- substitutional H on an O site (H_O) in amorphous InGaZnO4 quenched at 3 K/ps, mean across sites: HISS + transition-state theory with r²SCAN prefactors (remark: a learned potential made the glass; not checked against measurements; in r2SCAN it would probably ionise first at some sites) log10 of the lowest-barrier hop's rate per second (charge +1, H moves among the metals, at 100 °C) -11.3, log10 of the lowest-barrier hop's rate per second (charge +1, H moves among the metals, at 250 °C) -4.1, log10 of the lowest-barrier hop's rate per second (charge +1, H moves among the metals, at 400 °C) -0.2